DFT results

Ni3PtO (No. 221) | r²SCAN | shear modulus 73.9 GPa | elastic modulus 193 GPa | transverse contraction ratio 0.31 | crystallographic density Dx 11.4 g cm⁻³ | bulk modulus 168 GPa | universal elastic anisotropy index 0.15
Mg7Zn (I4/mmm) | r²SCAN | shear modulus 15.6 GPa | elastic modulus 41.6 GPa | transverse contraction ratio 0.33 | crystallographic density Dx 2.30 g cm⁻³ | bulk modulus 41.6 GPa | universal elastic anisotropy index 6.2
Sc2CuZn (No. 123) | r²SCAN | shear modulus 48.0 GPa | elastic modulus 122 GPa | transverse contraction ratio 0.27 | crystallographic density Dx 5.13 g cm⁻³ | bulk modulus 88.7 GPa | universal elastic anisotropy index 0.66
TiTa5W6 (No. 71) | r²SCAN | shear modulus 70.5 GPa | elastic modulus 193 GPa | transverse contraction ratio 0.37 | crystallographic density Dx 17.1 g cm⁻³ | bulk modulus 247 GPa | universal elastic anisotropy index 0.04
Cr2Pd9Te (No. 123) | r²SCAN | shear modulus 41.7 GPa | elastic modulus 115 GPa | transverse contraction ratio 0.38 | crystallographic density Dx 10.7 g cm⁻³ | bulk modulus 159 GPa | universal elastic anisotropy index 1.1
Ti2GaN (No. 166) | r²SCAN | shear modulus 105 GPa | elastic modulus 261 GPa | transverse contraction ratio 0.24 | crystallographic density Dx 5.77 g cm⁻³ | bulk modulus 168 GPa | universal elastic anisotropy index 0.48; vs measured: Ti2GaN (MAX 211): bulk modulus = 189 GPa (anvil cell compression); Ti2GaN (hexagonal, P63/mmc): density = 5.75 g/cm³ (calculated from lattice parameters)
Ba6PdAu (No. 148) | r²SCAN | shear modulus 7.2 GPa | elastic modulus 18.3 GPa | transverse contraction ratio 0.27 | crystallographic density Dx 4.45 g cm⁻³ | bulk modulus 13.1 GPa | universal elastic anisotropy index 0.35
LiAgF5 (No. 82) | r²SCAN | shear modulus 15.6 GPa | elastic modulus 40.4 GPa | transverse contraction ratio 0.30 | crystallographic density Dx 3.92 g cm⁻³ | bulk modulus 27.9 GPa | universal elastic anisotropy index 4.1